Formula	Symmetry	System	Method	Result
Sn2Cu3Co3	#38	-3% biaxial strain parallel to (001)	PBEsol	lattice constant a 4.099 Å; lattice constant b 5.179 Å; lattice constant c 9.475 Å; density 9.987 g/cm³; mean distance to the nearest neighbour 2.499 Å; shortest distance from Sn to its first shell of neighbours 2.583 Å
In2GaAlO6	R3	at 5 GPa	PBE	lattice constant a 5.222 Å; lattice constant c 13.58 Å; density 6.559 g/cm³; mean distance to the nearest neighbour 1.959 Å; shortest distance from Ga to its first shell of neighbours 1.951 Å; longest distance from Ga to its first shell of neighbours 2.098 Å
NbTaHfC3	#156	uniaxial strain ∥ [0001]: -3%	PBE	lattice constant a 3.231 Å; lattice constant c 7.613 Å; density 11.78 g/cm³; mean distance to the nearest neighbour 2.244 Å; shortest distance from C to its first shell of neighbours 2.221 Å; longest distance from C to its first shell of neighbours 2.296 Å
NaLiSe	F-43m	-	PBE	lattice constant a 6.493 Å; density 2.643 g/cm³; mean distance to the nearest neighbour 2.811 Å; shortest distance from Na to its first shell of neighbours 2.811 Å; longest distance from Na to its first shell of neighbours 2.811 Å